First-principles data

compound  case  theory  remark  result
the reaction HCHO* → CH2* + O* on Ru(0001) precovered with 1.9 (EtCp) per nm²  1.59 nm² cell  RPBE//rev-vdW-DF2  -  activation barrier relative to the adsorbed reactant 1.29 eV; reverse activation energy relative to the separately adsorbed products 1.75 eV
Mo(PF3)6(a) → Mo(PF3)5(a) + PF3(a) on the molybdenum (110) surface  -  r2SCAN+rVV10//rev-vdW-DF2  the same calculation in rev-vdW-DF2 missed its lab check; only an estimate, as no saddle converged; a reactant or product has no intact minimum; further bonds break past the saddle  activation barrier relative to the adsorbed reactant 0.93 eV; saddle-point energy with respect to the gaseous reactant 0.27 eV